DFT results

| Formula | Symmetry | System | Method | Lowest optical phonon at the zone centre (negative if imaginary) [cm⁻¹] |
|---|---|---|---|---|
| monoclinic Ru₂GeSi | P2₁ | - | DFT-PBE | 130.9 |
| rhombohedral HfZrTiS₆ | R3 | - | PET-MAD-S 1.6+D3(BJ) (machine-learned potential) | 66.91 |
| CsRbGa2S4 | C2 | - | SevenNet-0+D3(BJ) (machine-learned potential) | 37.58 |
| tetragonal BaCoNiAs₂ | I4̄m2 | - | PET-OMat-S (machine-learned potential) | 83.11 |
| trigonal ZrTaNb₂N₄ | P3m1 | - | PET-MAD-S 1.6 (machine-learned potential) | 105.5 |
| monoclinic ZrPtS₂Se₂ | Pm | - | rev-vdW-DF2 | 77.35 |
| monoclinic Mg₂CdHgTe₄ | Cm | - | DFT-PBE | 24.53 |
| trigonal In₂PSb | P3m1 | - | DFT-PBEsol | 32.52 |
| trigonal Ag₂CuAl | P3m1 | - | EAM (force field) | 54.38 |
| orthorhombic Na₂Au₃ | Immm | - | DFT-PBE | 37.56 |
| orthorhombic Zr₂Ti₂NbN₅ | Immm | - | PET-OMAD-S (machine-learned potential) | -40.19 |
| orthorhombic HfTiN₂ | Pmmn | - | r2SCAN+D3(BJ)-ATM | 145.7 |
| tetragonal In₅P₂As₂Sb | I4̄m2 | - | MACE-MPA-0+D3(BJ) (machine-learned potential) | 40.08 |
| trigonal Mg₂CdZnO₄ | P3m1 | - | SevenNet-l3i5 (machine-learned potential) | 57.52 |
| rhombohedral C (carbon) | R3̄m | freestanding sheet, N = 2 layers | optB86b-vdW | -34.96 |
| tetragonal In₂PAs | I4̄2d | - | PET-OMAD-S (machine-learned potential) | 56.72 |
| NiCu2Al | R-3m | - | MACE-MPA-0 (machine-learned potential) | 92.47 |
| orthorhombic MgInAl₂Si₂ | Pmn2₁ | - | PET-MAD-S 1.6 (machine-learned potential) | 71.36 |
| rhombohedral Cr₂Cl₃Br₃ | R3 | - | rev-vdW-DF2 | 83.50 |
| LiNbO3-type magnesium metasilicate | - | - | SevenNet-l3i5+D3(BJ) (machine-learned potential) | 258.6 |
| monoclinic In₂AlPAs₂ | Cm | - | DFT-PBE | 59.37 |
| tetragonal WGeSi | I4mm | - | DFT-PBE | 178.2 |
| Pt2Bi3Sb | R-3 | - | PET-MAD-S 1.6 (machine-learned potential) | 43.63 |
| Ni2PAs | P-6m2 | - | PET-OMat-S (machine-learned potential) | 122.0 |
| monoclinic InGa₂Se₂S | Cm | - | PET-OMAD-S+D3(BJ) (machine-learned potential) | 44.02 |
| monoclinic In₆P₅As | Cm | - | PET-MAD-S 1.6 (machine-learned potential) | 51.96 |
| tetragonal FeCoNi₂ | P4mm | - | DFT-PBEsol | 134.5 |
| monoclinic SnGeS₂Se₂ | P2/m | - | PBE+D3(BJ) | 75.52 |
| Ta2NbRu3 | P4/mmm | - | SevenNet-l3i5 (machine-learned potential) | -83.85 |
| HfZrAu4 | C2/m | - | PET-OMAD-S (machine-learned potential) | 75.68 |
| Ru2CuAl6 | C2/m | - | PET-MAD-S 1.6 (machine-learned potential) | 87.96 |
| monoclinic In₆P₃Sb₂As | Cm | - | SevenNet-0 (machine-learned potential) | 45.65 |